Experiment gives KO2 (I4/mmm) a = 5.704 Å (low-temperature, CaC2 type, larger face-centred tetragonal cell). At the r2SCAN level, CaC2-type KO$_{2}$ shows a lattice constant a of 3.861 Å and a lattice constant c of 6.624 Å. According to r2SCAN+D3, EuIn$_{2}$As$_{2}$ [P6$_{3}$/mmc] has a formation energy of -0.80 eV per atom.